Simulation summary

Calculations on Ga<sub>2</sub>Al<sub>2</sub>As<sub>3</sub>Sb (R3m) with PET-MAD-S 1.6 (machine-learned potential) (remark: without LO-TO splitting) yield a top optical phonon of 365 cm⁻¹.

With PBEsol, we obtain for Ga<sub>3</sub>Al<sub>2</sub>NP<sub>4</sub> (R3m) (remark: without LO-TO splitting) a top optical phonon of 682 cm⁻¹.

With PBEsol, we obtain for W<sub>6</sub>Mo (C2/m) (remark: without LO-TO splitting) a top optical phonon of 239 cm⁻¹.

With PBEsol, we obtain for KLaTi<sub>2</sub>O<sub>6</sub> (I-42m) (remark: without LO-TO splitting) a top optical phonon of 803 cm⁻¹.

With PBEsol, we obtain for In<sub>2</sub>GaAsSb<sub>2</sub> (Imm2) (remark: without LO-TO splitting) a top optical phonon of 156 cm⁻¹.

Calculations on CdZnAsI (R3m) with PET-MAD-S 1.6 (machine-learned potential) (remark: without LO-TO splitting) yield a top optical phonon of 266 cm⁻¹.

With PET-OMAD-S (machine-learned potential), we obtain for In<sub>3</sub>P<sub>2</sub>As (Imm2) (remark: without LO-TO splitting) a top optical phonon of 324 cm⁻¹.

With PBEsol, we obtain for Ge<sub>2</sub>BiSbTe<sub>5</sub> (Cm) (remark: without LO-TO splitting) a top optical phonon of 161 cm⁻¹.